* initially bare Si(100), with buckled dimers (p(2×2)), then modified (added HBr: 5.1 per nm²), recoil ejection of Br from the surface, kick along the outward normal to the Br atom, which has 1 Br-Si bond to the surface and is outermost, 1.18 nm² cell at 0 K: r2SCAN molecular dynamics (remark: this method missed its lab check on differences between elements' cohesive energies; from the kinematics of one elastic head-on hit from behind, so not a sputtering threshold) E_min for He ions to deliver the threshold recoil 27.2 eV, E_min for Ne ions to deliver the threshold recoil 7.67 eV, E_min for Ar ions to deliver the threshold recoil 5.56 eV, E_min for Kr ions to deliver the threshold recoil 4.94 eV, E_min for Xe ions to deliver the threshold recoil 5.25 eV, knock-on threshold (incident electron energy) 156 keV